Calculated properties

dimolybdenum nitride [P42/mnm, No. 136] by r2SCAN -> density 9.220 g/cm³, mean distance to the nearest neighbour 2.016 Å, lattice constant a 5.050 Å, lattice constant c 2.908 Å, mean distance from the Mo site to its 3 nearest neighbours 2.091 Å [measured: Mo2N (phase not stated): density = 9.46 g/cm³]
FeCoPtNi [P2/m] by EAM (force field) -> volume 11.6 Å³ per atom
Fe3N2 [I4/mmm] by PBEsol -> theoretical band gap 0.00 eV
YHfGe [P4/nmm, No. 129] by MACE-MPA-0 (machine-learned potential) -> bulk modulus 81 GPa